Cu4Cd2HfSnS8 [Amm2], +1.6% uniaxial strain along [100] by vdW-DF-C09 → calculated minimum direct band gap 0.550 eV